1. atomic N on the stepped Ru(10-15) surface, 1.0 N atoms/nm², most stable site: rev-vdW-DF2 height of N relative to the top atomic plane of the clean surface 0.59 angstrom, minimum N–Ru interatomic distance 1.91 angstrom, net Bader charge of N -0.86 e
2. amorphous multicomponent oxide with In, Ga and Zn cations in a mole ratio of 2:1:1, O atom (bonded to 3 In and 1 Ga; 2.65 Å from the defect) at an O vacancy holding two H (charge +2; as one H on metal and a hydroxyl; the missing O was bonded to 1 In, 2 Ga and 1 Zn; nearest metals Ga at 1.7 Å, Zn at 2.0 Å, In at 2.2 Å, Ga at 2.9 Å and In at 3.8 Å): LAK on r2SCAN geometries (remark: such values missed their lab check; a learned potential made the glass) NQCC C_Q for ¹⁷O 1.71 MHz
3. migration of the F atom deeper into tetragonal MoSi₂ at its Si-terminated (112) surface, the most weakly bound atom of an adsorbed layer of 9.7 F atoms/nm² (8 per cell), with the others left on the surface, from its most stable site on the surface to that up to 2.15 Å deep: RPBE on rescaled rev-vdW-DF2 geometries (remark: not checked against measurements; a whole plane shifted sideways, so it may depend on the slab's size; a lower route may have been missed) overall activation energy (no ZPE) 6.10 eV
4. reaction SiH₂I₂* → SiH₂I* + I* on Ru/Si-terminated CsCl-type RuSi(110) precovered with 7.2 Cl per nm², 0.97 nm² cell: RPBE//rev-vdW-DF2 (remark: not checked against measurements; the layer rearranges into a higher form than its reference, and a lower one may exist; an adsorbed state may be short-lived; the surface itself rearranges) ΔrE for separately adsorbed species 0.04 eV
5. α-Al₂O₃ (R-3c, #167), Ca on the Al site (CaAl), charge 0, spin 1/2, about C1 symmetry, nucleus: Al with 6 O at 1.85 to 1.97 Å, 2.85 Å from the atom with the most spin: r2SCAN on HSE06 geometries (remark: the isotropic part lacks core polarization) isotropic ²⁷Al HFCC -10.6 MHz, ²⁷Al dipolar hyperfine coupling b (A∥ = a_iso + 2b) 0.64 MHz
6. hexagonal La2O3 (P-3m1), Zn on La's site, charge +1, spin 1, about Cs symmetry, nucleus: O with 1 Zn at 2.00 Å and 3 La at 2.45 to 2.63 Å, 3.1 Å from the atom with the most spin: DD-PBE0 on HSE06 geometries (remark: a lower, rearranged state exists) ¹⁷O isotropic hyperfine coupling constant -4.16 MHz, A_dip(¹⁷O) (A∥ = A_iso + 2A_dip) -3.81 MHz, CQ(¹⁷O) -2.73 MHz, N↑ − N↓ in the atom's Voronoi cell 0.073 electrons
7. monoclinic HfO2 (P21/c), Al on Hf's site next to Y on Hf's site, charge -1, spin 1/2, about C1 symmetry, nucleus: Hf with 7 O at 2.03 to 2.28 Å, 3.71 Å from the atom with the most spin: DD-PBE0 on HSE06 geometries (remark: this charge is never the stable one; the isotropic part lacks core polarization) A_iso(¹⁷⁷Hf) -4.38 MHz, axial part (A∥ − A_iso)/2 of the ¹⁷⁷Hf hyperfine tensor 1.01 MHz
8. α-quartz SiO2 (P3221), vacancy of O next to a vacancy of O, net spin 0 μB at charge +2 and 1 μB at charge +1: DFT (r2SCAN) (remark: one charge is never the lowest (negative U); an unsure charge correction; other motions may carry the capture; the carrier changes its orbital on the way; such barriers missed their lab check, and real ones can be far lower) activation barrier for capture of an electron at charge +2, Marcus model 0.78 eV